First-principles data

Task: estimate the r²SCAN result for the exchange of a solute Ta atom with a neighboring Ag vacancy in Ag (Fm-3m) (jump vector (0, 0.5, 0.5) in fractional coordinates, jump length 2.9 Å) (remark: not checked against measurements; not relaxed in its magnetic state).
Answer: activation barrier for the jump 0.83 eV

Task: estimate the RPBE result for the jump of one solute Zn atom into a neighboring Ru vacancy in Ru (P63/mmc) (2.7 Å jump with fractional vector 1, 1, 0) (remark: not checked against measurements).
Answer: activation barrier for the jump 0.80 eV

Q: What does r²SCAN give for the exchange of a solute Rh atom with a neighboring Nb vacancy in Nb (Im-3m) (jump vector (0.5, 0.5, 0.5) in fractional coordinates, jump length 2.86 Å) (remark: not checked against measurements)?
A: The activation barrier for the jump is 1.30 eV.

Q: What does r²SCAN give for the exchange of a solute Sb atom with a neighboring Ta vacancy in Ta (Im-3m) (jump vector (0.5, 0.5, 0.5) in fractional coordinates, jump length 2.86 Å) (remark: not checked against measurements)?
A: The activation barrier for the jump is 0.73 eV.

Q: What does r²SCAN give for the exchange of a solute Cu atom with a neighboring Mo vacancy in Mo (Im-3m) (jump vector (0.5, 0.5, 0.5) in fractional coordinates, jump length 2.73 Å) (remark: not checked against measurements)?
A: The activation barrier for the jump is 0.62 eV.

Q: What does RPBE give for the exchange of a solute Pt atom with a neighboring Al vacancy in Al (Fm-3m) (jump vector (0, 0.5, 0.5) in fractional coordinates, jump length 2.83 Å) (remark: not checked against measurements)?
A: The activation barrier for the jump is 0.83 eV.

Task: estimate the r²SCAN result for the exchange of a solute Ni atom with a neighboring Cu vacancy in Cu (Fm-3m) (jump vector (0, 0.5, 0.5) in fractional coordinates, jump length 2.53 Å) (remark: not checked against measurements).
Answer: activation barrier for the jump 1.02 eV

Task: estimate the r²SCAN result for the jump of one host Al atom into a neighboring Al vacancy in IrAl (Pm-3m) (2.99 Å jump with fractional vector 1, 0, 0) (remark: not checked against measurements).
Answer: activation barrier for the jump 2.46 eV